Crystal & Symmetry & Case & Theory & Remark & Surface energy [J/m2] \\
\hline
hexagonal LaC$_{8}$ & #191 & (10-10) face, 8.6 Å film & HSEsol & doubtful: it includes the strain energy of another functional's geometry & 2.57 \\
tetragonal Pd$_{5}$CuIn$_{4}$ & #123 & (110) face, 9.1 Å film & SOGGA & doubtful: it includes the strain energy of another functional's geometry & 1.18 \\